Simulation summary

diamond cubic Si (Fd-3m), Ge on Si's site next to a vacancy of Si, charge -1, spin 3/2, about C3v symmetry, nucleus: Si with 3 Si at 2.35 to 2.37 Å and 1 Ge at 2.44 Å, 4.37 Å from the atom with the most spin, mean of 3 alike
functional: hybrid DFT (HSE06)
remark: the ground state is unsure; the isotropic part lacks core polarization
isotropic part of the ²⁹Si hyperfine tensor: -12.7 MHz
silicon-29 dipolar hyperfine coupling constant (A∥ − A_iso)/2: -2.36 MHz